First-principles data

When a neutral Se-on-As antisite (Se$_{As}$) in AsPSe$_2$Y$_4$ [P2/m, no. 10] (supercell size: 32 atoms) is calculated with rev-vdW-DF2, the density of states within about 0.4 eV of the Fermi level is 0.338 states/eV per atom. We ran PBEsol on a Ni atom occupying an Ag lattice site (Ni$_{Ag}$) in B11 AgTi [P4/nmm, no. 129] (25% Ni-doped) and found that its density of states within about 0.4 eV of the Fermi level is 0.628 states/eV per atom. When a neutral vacancy on the Co sublattice (V$_{Co}$) in Co$_2$MnSi [P4/mmm, no. 123] (supercell size: 32 atoms) is calculated with r2SCAN, the density of states within about 0.4 eV of the Fermi level is 0.399 states/eV per atom, the net spin moment of the cell is 37.08 μB and the largest spin moment on one atom is 3.241 μB. When a neutral Sn-on-Zn antisite in RuZnSn4 [I4/mcm] (24-atom cell) is calculated with r2SCAN, the density of states within about 0.4 eV of the Fermi level is 0.376 states/eV per atom. When a vanadium atom occupying a Co lattice site in L21 AlCo$_2$Fe (1/16 substitution) is calculated with r2SCAN (remark: doubtful), the density of states within about 0.4 eV of the Fermi level is 0.402 states/eV per atom, the spin polarisation near the Fermi level is -8.82 %, the net spin moment of the cell is 36.4 μB and the largest spin moment on one atom is 2.977 μB. We ran r2SCAN on a neutral Y-on-Sb antisite (Y$_{Sb}$) (site 2 of 3) in AsSb$_5$Y$_6$ [C2/m, no. 12] (supercell size: 36 atoms) and found that its density of states within about 0.4 eV of the Fermi level is 0.316 states/eV per atom. When BaLiPdZn [R3m, no. 160] is calculated with r2SCAN, the density of states within about 0.4 eV of the Fermi level is 0.545 states/eV per atom. We ran r2SCAN+rVV10 on CoNi2Cu2 [I4mm] and found that its density of states within about 0.4 eV of the Fermi level is 0.875 states/eV per atom, its spin polarisation near the Fermi level is -62.86 % and its largest spin moment on one atom is 1.962 μB. We ran PBEsol on a neutral Ga vacancy in TiIr4Zn2Ga [P4/mmm] (32-atom cell) and found that its density of states within about 0.4 eV of the Fermi level is 0.392 states/eV per atom. When MoS$_2$Se$_2$V [Cm, no. 8] is calculated with TM, the density of states within about 0.4 eV of the Fermi level is 0.239 states/eV per atom, the spin polarisation near the Fermi level is -34.80 % and the largest spin moment on one atom is 0.828 μB. We ran r2SCAN on Mo substituting for Ti (site 2 of 2) in Zr4Ti3N7 [P-1] (1 in 6) and found that its density of states within about 0.4 eV of the Fermi level is 0.361 states/eV per atom. When a neutral vacancy on the O sublattice (V$_{O}$) in Ba$_6$Bi$_3$O$_2$ [I4/mmm, no. 139] (supercell size: 33 atoms) is calculated with HSE06, the density of states within about 0.4 eV of the Fermi level is 0.395 states/eV per atom. When the neutral C interstitial (C$_{i}$) in Rh$_3$Zn [P6$_3$/mmc, no. 194] (supercell size: 24 atoms) is calculated with PBEsol, the density of states within about 0.4 eV of the Fermi level is 1.033 states/eV per atom. When a Rh atom occupying a Cu lattice site (Rh$_{Cu}$) in T′-CuLa$_2$O$_4$ (1/5 substitution) is calculated with PBEsol, the density of states within about 0.4 eV of the Fermi level is 0.252 states/eV per atom, the spin polarisation near the Fermi level is -32.01 %, the net spin moment of the cell is 2.018 μB and the largest spin moment on one atom is 0.897 μB. When a neutral Nb vacancy in NbCo7 [Fm-3m] (32-atom cell) is calculated with r2SCAN, the density of states within about 0.4 eV of the Fermi level is 0.791 states/eV per atom, the spin polarisation near the Fermi level is -60.16 %, the net spin moment of the cell is 43 μB and the largest spin moment on one atom is 2.063 μB. We ran HISS on HfZn$_3$Zr$_4$ [P4/mmm, no. 123] (remark: doubtful: it relaxed to a cell whose proportions differ from the given one's by over 8%) and found that its density of states within about 0.4 eV of the Fermi level is 0.534 states/eV per atom. When Mo substituting for Nb (site 2 of 2) in HfNb2V3N6 [P3m1] (1 in 8) is calculated with r2SCAN, the density of states within about 0.4 eV of the Fermi level is 0.345 states/eV per atom. We ran PBEsol on Fe$_2$Hf$_3$Si$_4$ [C2/m, no. 12] and found that its density of states within about 0.4 eV of the Fermi level is 0.528 states/eV per atom. When a neutral vacancy on the Sn sublattice (V$_{Sn}$) (site 2 of 3) in Ni$_3$PdSn$_4$Sr$_2$ [P-4m2, no. 115] (supercell size: 30 atoms) is calculated with HSEsol, the density of states within about 0.4 eV of the Fermi level is 0.515 states/eV per atom. When an Ir atom occupying a Nb lattice site (Ir$_{Nb}$) (site 1 of 3) in Nb$_5$Si$_3$ [Fmmm, no. 69] (1/20 substitution) is calculated with PBEsol, the density of states within about 0.4 eV of the Fermi level is 0.469 states/eV per atom. We ran BLYP on a Cd atom occupying a Cu lattice site (Cd$_{Cu}$) (site 2 of 3) in Cu$_2$O$_3$ [Cmmm, no. 65] (1/12 substitution) and found that its density of states within about 0.4 eV of the Fermi level is 0.651 states/eV per atom, its spin polarisation near the Fermi level is -0.95 %, its net spin moment of the cell is 0.404 μB and its largest spin moment on one atom is 0.023 μB. When a neutral Ag-on-Al antisite (Ag$_{Al}$) (next to 3 Ir) in Ag$_2$Al$_4$CuIr [P3m1, no. 156] (supercell size: 32 atoms) is calculated with HSE06, the density of states within about 0.4 eV of the Fermi level is 0.222 states/eV per atom. We ran rVV10 on NbNiSi$_2$ [P4/nmm, no. 129] and found that its density of states within about 0.4 eV of the Fermi level is 0.577 states/eV per atom, its spin polarisation near the Fermi level is -4.02 % and its largest spin moment on one atom is 0.180 μB. When a neutral Y interstitial in Y8C3NS4 [R-3m] (32-atom cell) is calculated with HSE06, the density of states within about 0.4 eV of the Fermi level is 0.179 states/eV per atom. When a neutral Pd-on-Al antisite (Pd$_{Al}$) in AlPd$_2$Sr [P6$_3$/mmc, no. 194] (supercell size: 32 atoms) is calculated with HSE06, the density of states within about 0.4 eV of the Fermi level is 0.326 states/eV per atom. We ran r2SCAN+SOC on a Cd atom occupying an In lattice site (Cd$_{In}$) (next to 10 In and 2 Y) in In$_7$Y [Fm-3m, no. 225] (1/28 substitution) and found that its density of states within about 0.4 eV of the Fermi level is 0.461 states/eV per atom. When a neutral Mg-on-Ga antisite (Mg$_{Ga}$) (14-fold site) in FeGa$_2$MgRu$_4$ [P4/mmm, no. 123] (supercell size: 32 atoms) is calculated with PBEsol (remark: not the ground state), the density of states within about 0.4 eV of the Fermi level is 0.860 states/eV per atom, the spin polarisation near the Fermi level is 6.40 %, the net spin moment of the cell is 9.115 μB and the largest spin moment on one atom is 2.335 μB. When a neutral W-on-Ti antisite in TiTaW2 [P4mm] (32-atom cell) is calculated with r2SCAN+SOC, the density of states within about 0.4 eV of the Fermi level is 0.959 states/eV per atom. When Ba$_6$Ge$_3$SiSn$_2$Zn$_6$ [P-62m, no. 189] is calculated with BLYP, the density of states within about 0.4 eV of the Fermi level is 0.304 states/eV per atom. When Ge substituting for Si (3-fold site) in Yb3Si5 [P31m] (1 in 15) is calculated with r2SCAN+SOC (remark: doubtful), the density of states within about 0.4 eV of the Fermi level is 3.537 states/eV per atom. We ran GAM on Cd substituting for Ga in Ag6ZnGa [P4/mmm] (1 in 4) and found that its density of states within about 0.4 eV of the Fermi level is 0.281 states/eV per atom. When Ce$_2$Cu$_2$In [P4/mbm, no. 127] is calculated with OFR2 (remark: doubtful: the average over energy may be far from the value at the Fermi level itself, and can even change the other way), the density of states within about 0.4 eV of the Fermi level is 3.984 states/eV per atom.